Simulation summary

Within binary-encounter-Bethe (BEB) theory on Hartree-Fock orbitals with an ωB97M-V threshold, gaseous AlCp (name: (cyclopentadienyl)aluminium) (remark: not checked against measurements) is found to have a total electron-impact ionization cross section at 70 eV of 14.1 Å², a total electron-impact ionization cross section at 100 eV of 13.4 Å², a total electron-impact ionization cross section at 200 eV of 10.2 Å², a total electron-impact ionization cross section at 500 eV of 5.85 Å² and a total electron-impact ionization cross section at 1000 eV of 3.51 Å².

gaseous NiCpF (name: (cyclopentadienyl)fluoronickel) was studied in binary-encounter-Bethe (BEB) theory on Hartree-Fock orbitals with an ωB97M-V threshold (remark: not checked against measurements; its ionization threshold is unsure; Hartree-Fock's electronic state may differ from DFT's), where its total electron-impact ionization cross section at 70 eV equals 12.8 Å², its total electron-impact ionization cross section at 100 eV equals 13.0 Å², its total electron-impact ionization cross section at 200 eV equals 11.1 Å², its total electron-impact ionization cross section at 500 eV equals 7.06 Å² and its total electron-impact ionization cross section at 1000 eV equals 4.44 Å².

Within binary-encounter-Bethe (BEB) theory on Hartree-Fock orbitals with an ωB97M-V threshold, gaseous HfHF2 (name: difluorohydridohafnium) (remark: not checked against measurements; Hartree-Fock's electronic state may differ from DFT's) is found to have a total electron-impact ionization cross section at 70 eV of 6.17 Å², a total electron-impact ionization cross section at 100 eV of 6.27 Å², a total electron-impact ionization cross section at 200 eV of 5.38 Å², a total electron-impact ionization cross section at 500 eV of 3.41 Å² and a total electron-impact ionization cross section at 1000 eV of 2.14 Å².

gaseous Rh(OAc) (name: (acetato)rhodium) was studied in binary-encounter-Bethe (BEB) theory on Hartree-Fock orbitals with an ωB97M-V threshold (remark: not checked against measurements; Hartree-Fock's electronic state may differ from DFT's), where its total electron-impact ionization cross section at 70 eV equals 12.9 Å², its total electron-impact ionization cross section at 100 eV equals 13.0 Å², its total electron-impact ionization cross section at 200 eV equals 11.0 Å², its total electron-impact ionization cross section at 500 eV equals 6.76 Å² and its total electron-impact ionization cross section at 1000 eV equals 4.18 Å².